First-principles data

[MACE-MPA-0 (machine-learned potential)] Ag2SiTe4Zn in I-42m: shear modulus (VRH average) = 12.25 GPa, isotropic Young's modulus in the Voigt–Reuss–Hill (VRH) scheme = 33.23 GPa, elastic stiffness c11 = 47.17 GPa, elastic stiffness c12 = 32.43 GPa, elastic stiffness c13 = 33.94 GPa, elastic stiffness c33 = 54.56 GPa